First-principles data

bare Ta(110), surface Ta atom (bonded to 10 Ta, and to 2 C and Mo of the adsorbate; level with the adsorbate-free surface's top heavy atom; one of 2 alike) beside intact adsorbed Mo(CO)6, coverage 0.81 per nm² by PBEsol ΔSCF on r2SCAN+rVV10 geometries (remark: its lab check passed, but had no case like this) => Ta 4f7/2 binding energy (referenced to the Fermi level, calibrated to one measured line) 22.10 eV, ΔBE(Ta 4f7/2) vs. the substrate peak 0.54 eV